Calculated properties

Task: estimate the r²SCAN result for lead manganese arsenide (PbMnAs2) (R3m) (4 GPa).
Answer: density of states within about 0.2 eV of the Fermi level 0.356 states/eV per atom, mean Fermi velocity 5.962 10⁵ m/s, spin polarisation near the Fermi level 2.22 % and largest spin moment on one atom 3.778 μB

Task: estimate the TPSS result for Pt2CuAl (P4/mmm) (+1.5% uniaxial strain along [110]).
Answer: density of states within about 0.2 eV of the Fermi level 0.179 states/eV per atom and mean Fermi velocity 6.379 10⁵ m/s

Task: estimate the PBE+D3(BJ) result for tungsten bismuth bromide (WBiBr) (P-6m2).
Answer: density of states within about 0.2 eV of the Fermi level 0.845 states/eV per atom

Q: What does PBE+rVV10L give for GaInNAs (R3m)?
A: The density of states within about 0.2 eV of the Fermi level is 0.240 states/eV per atom and the mean Fermi velocity is 8.533 10⁵ m/s.

Q: What does GGA-PBE give for nickel indium antimonide (Ni2InSb) (Pmn21) (+1.8% shear deformation between [001] and [010]) (remark: doubtful: the k-mesh, or the interpolation on it, may be too coarse)?
A: The density of states within about 0.2 eV of the Fermi level is 0.385 states/eV per atom.

Q: What does GGA-PBEsol give for AgInSn2 (P-6m2) (remark: doubtful)?
A: The density of states within about 0.2 eV of the Fermi level is 0.430 states/eV per atom.

Task: estimate the GGA-PBE result for MgAl intermetallic (R-3m).
Answer: density of states within about 0.2 eV of the Fermi level 0.415 states/eV per atom, mean Fermi velocity 11.81 10⁵ m/s, shear modulus (Hill average) 27.60 GPa, Young's modulus (Hill average) 70.53 GPa, elastic constant C11 81.57 GPa and elastic constant C12 32.31 GPa

Task: estimate the LDA result for 1T-PtSe2 (P-3m1).
Answer: density of states within about 0.2 eV of the Fermi level 0.257 states/eV per atom

Q: What does GGA-PBEsol give for WTa intermetallic (P21/m)?
A: The density of states within about 0.2 eV of the Fermi level is 0.738 states/eV per atom, the mean Fermi velocity is 5.670 10⁵ m/s, the Drude plasma energy (mean over directions) is 7.542 eV and the resistivity times mean free path, ρλ (mean over directions) is 6.741 10⁻¹⁶ Ω m².

Q: What does LAK give for Nb3Al5 (Pmmm)?
A: The density of states within about 0.2 eV of the Fermi level is 0.468 states/eV per atom.

Q: What does GGA-PBE give for Li4AuInSn2 intermetallic (R-3m)?
A: The density of states within about 0.2 eV of the Fermi level is 0.312 states/eV per atom.

Task: estimate the GGA-PBEsol result for corundum V2O3 (R-3c) (remark: doubtful).
Answer: density of states within about 0.2 eV of the Fermi level 0.304 states/eV per atom and spin polarisation near the Fermi level 19.72 %

Task: estimate the GGA-PBEsol result for Fe2Co3Pt3 intermetallic (Fmmm).
Answer: density of states within about 0.2 eV of the Fermi level 0.857 states/eV per atom, spin polarisation near the Fermi level -52.13 %, shear modulus (Hill average) 111.5 GPa, Young's modulus (Hill average) 288.4 GPa and largest spin moment on one atom 2.867 μB

Task: estimate the BLYP result for TiWCo6 (P4/mmm) (+2.25% biaxial strain in the (001) plane).
Answer: density of states within about 0.2 eV of the Fermi level 0.972 states/eV per atom

Q: What does rev-vdW-DF2 give for niobium lead carbide (NbPbC2) (P-3m1)?
A: The density of states within about 0.2 eV of the Fermi level is 0.369 states/eV per atom.

Task: estimate the SCAN result for TaSiC2 (P3m1).
Answer: density of states within about 0.2 eV of the Fermi level 0.454 states/eV per atom and mean Fermi velocity 3.417 10⁵ m/s

Q: What does GGA-PBE give for zirconium platinum nickel silicide (Zr2PtNiSi4) (Pm) (-1% biaxial strain parallel to (001))?
A: The density of states within about 0.2 eV of the Fermi level is 0.276 states/eV per atom, the energy relative to the unstrained cell is 2.156 meV/atom and the mean in-plane stress, positive in tension is -2.249 GPa.

Task: estimate the RPBE result for hafnium molybdenum carbide (HfMoC2) (R-3m).
Answer: density of states within about 0.2 eV of the Fermi level 0.313 states/eV per atom and mean Fermi velocity 5.141 10⁵ m/s

Q: What does GGA-PBE give for PbGa intermetallic (I-4m2) (remark: doubtful)?
A: The density of states within about 0.2 eV of the Fermi level is 0.602 states/eV per atom.

Task: estimate the GGA-PBE result for B2 YMg.
Answer: density of states within about 0.2 eV of the Fermi level 1.233 states/eV per atom, mean Fermi velocity 2.942 10⁵ m/s, Drude plasma energy (mean over directions) 3.803 eV and resistivity times mean free path, ρλ (mean over directions) 11.16 10⁻¹⁶ Ω m²

Q: What does GGA-PBEsol give for PtNi3SiGe3 (Pm) (-3% biaxial strain in the (001) plane)?
A: The density of states within about 0.2 eV of the Fermi level is 0.351 states/eV per atom, the energy relative to the unstrained cell is 21.98 meV/atom and the mean in-plane stress, positive in tension is -8.410 GPa.

Q: What does rSCAN give for PtSTe (P-6m2)?
A: The density of states within about 0.2 eV of the Fermi level is 0.531 states/eV per atom.

Q: What does LDA give for a freestanding sheet of VZrP2Cl2?
A: The density of states within about 0.2 eV of the Fermi level is 0.735 states/eV per atom, the spin polarisation near the Fermi level is 56.09 % and the largest spin moment on one atom is 0.679 μB.

Task: estimate the PBE+D3(BJ) result for gold monoselenide (P63/mmc).
Answer: density of states within about 0.2 eV of the Fermi level 0.652 states/eV per atom and energy relative to the C2/m (form 1) structure 188.7 meV/atom

Q: What does revPBE give for Ge2SbGaTe5 (P3m1)?
A: The density of states within about 0.2 eV of the Fermi level is 0.259 states/eV per atom.

Task: estimate the GGA-PBE result for CuZr (Pm-3m).
Answer: density of states within about 0.2 eV of the Fermi level 1.358 states/eV per atom, mean Fermi velocity 3.001 10⁵ m/s and largest spin moment on one atom 0.000 μB

Task: estimate the GGA-PBE result for Zr2NbCGe2 (I-4m2) (remark: doubtful).
Answer: density of states within about 0.2 eV of the Fermi level 0.632 states/eV per atom

Task: estimate the RPBE result for RuNi intermetallic (Pm-3m).
Answer: density of states within about 0.2 eV of the Fermi level 1.202 states/eV per atom and mean Fermi velocity 4.028 10⁵ m/s

Q: What does r²SCAN give for CoAl7 (Pmmm) (+1.5% biaxial strain in the (001) plane, other dimensions held)?
A: The density of states within about 0.2 eV of the Fermi level is 0.338 states/eV per atom.

Task: estimate the PBE+D3(BJ) result for WTiS3Se (P3m1) (-0.75% biaxial strain parallel to (0001)).
Answer: density of states within about 0.2 eV of the Fermi level 0.274 states/eV per atom, energy relative to the unstrained cell 1.670 meV/atom and mean in-plane stress, positive in tension -1.814 GPa

Task: estimate the r²SCAN result for Cu2Sb (P4/nmm) (-1.5% uniaxial strain along [110], other dimensions held).
Answer: density of states within about 0.2 eV of the Fermi level 0.268 states/eV per atom, energy relative to the unstrained cell 1.582 meV/atom and uniaxial stress, positive in tension -2.197 GPa

Q: What does GGA-PBEsol give for titanium molybdenum nitride (TiMo3N4) (P2/m) (-0.8% biaxial strain parallel to (100))?
A: The density of states within about 0.2 eV of the Fermi level is 0.412 states/eV per atom, the energy relative to the unstrained cell is 3.053 meV/atom and the mean in-plane stress, positive in tension is -6.242 GPa.